compound, space group, method, largest component of the Pockels tensor [pm/V], (n³r)_max [pm/V], largest electro-optic n³r normalised to the permittivity along the field [pm/V]
C3H5NO2SZn, P212121, r²SCAN and r²SCAN+rVV10, 0.29, 1.65, 0.34